Within GW (G0W0@r2SCAN), rhombohedral cesium dichlorobromide (R-3m) is found to have a calculated smallest direct gap of 5.566 eV. Within HISS, GeSi2 (P3m1) is found to have a volume of 21 Å³/atom. hexagonal YPdAs (P-6m2) was studied in PBEsol, where its resistivity times mean free path, ρλ (mean over directions) equals 18.91 10⁻¹⁶ Ω m², its resistivity times mean free path, ρλ (in the basal plane) equals 24.41 10⁻¹⁶ Ω m², its resistivity times mean free path, ρλ (along c) equals 13.03 10⁻¹⁶ Ω m², its Poisson's ratio (Hill average) equals 0.321, its longitudinal speed of sound in a polycrystal equals 4.755 km/s and its transverse speed of sound in a polycrystal equals 2.441 km/s. Within r2SCAN, rhombohedral ZnCrF6 (R-3) (-1.2% uniaxial strain along [0001]) is found to have a volume of 12 Å³/atom. cubic HfRuCoSi (F-43m) was studied in r2SCAN, where its formation energy equals -0.6 eV/atom. cubic ReRhCoSi (F-43m) was studied in LDA, where its net magnetic moment equals 0.3 μB/atom. Within PBEsol, tetragonal ruthenium aluminide (I41/amd) (on the lattice of RuPt) is found to have a resistivity times mean free path, ρλ (in the basal plane) of 8.260 10⁻¹⁶ Ω m² and a resistivity times mean free path, ρλ (along c) of 9.902 10⁻¹⁶ Ω m². rhombohedral HgHfO3 (R-3c) was studied in HSE06, where its mean electron effective mass equals 0.38 m_e. tetragonal Sn4C5 (I4/m) was studied in PBEsol (remark: without LO-TO splitting), where its highest zone-center phonon frequency equals 509 cm-1. trigonal MgYAu2Hg2 (P-3m1) was studied in PET-OMAD-S (machine-learned potential), where its formation energy equals -0.5 eV/atom. Within optB88-vdW, monoclinic ordered Ta0.5Nb0.5GeSi (C2/m) is found to have a density of states within about 0.2 eV of the Fermi level of 0.311 states/eV per atom. Within PET-OMAD-S (machine-learned potential), trigonal RbMgBiCl6 (P312) is found to have a bulk modulus of 15 GPa. Within PET-OMat-S (machine-learned potential), α-titanium (+4.5% shear strain between [11-20] and [1-100]) is found to have an energy relative to the unstrained cell of 5.952 meV/atom and a shear stress of 2.148 GPa. monoclinic Mg2Cd2Zn2Te5Se (C2) was studied in PBEsol (remark: doubtful), where its static dielectric constant equals 10. Within DD-r2SCANH, β-platinum dioxide (-4.5% uniaxial strain along [001]) is found to have a calculated smallest direct gap of 1.683 eV. Within PET-OMAD-S (machine-learned potential), orthorhombic MgCuAl (Cmcm) is found to have a bulk modulus of 73 GPa. rhombohedral ordered CoSbTe0.25Se0.75 (R3) was studied in r2SCAN, where its mean electron effective mass equals 1.88 m_e. Within r2SCAN, monoclinic Hf10PbSi (C2/m) is found to have a volume of 21 Å³/atom. tetragonal Ba4AsBiO (I4mm) was studied in r2SCAN+D3(BJ)-ATM, where its hole mass (harmonic mean over directions) equals 0.299 m_e. triclinic Cd6Se2TeS3 (P1) was studied in PET-MAD-S 1.6 (machine-learned potential) (remark: without LO-TO splitting), where its highest zone-center phonon frequency equals 273 cm-1. Within PBEsol, Sr3CaCl8 (Pm-3m) is found to have a calculated band gap of 4.9 eV. Within PET-OMat-S (machine-learned potential), tetragonal ordered Mg0.5Cd0.5GeAs2 (I-4) (+2% uniaxial strain along [100], other dimensions held) is found to have an energy relative to the unstrained cell of 2.522 meV/atom and a uniaxial stress, positive in tension of 1.524 GPa. Within r2SCAN, tetragonal CaRhGa3 (I4mm) is found to have a formation energy of -0.6 eV/atom. Within HSE06, tetragonal La2NiN2 (I4/mmm) (remark: without LO-TO splitting) is found to have a highest zone-center phonon frequency of 536 cm-1.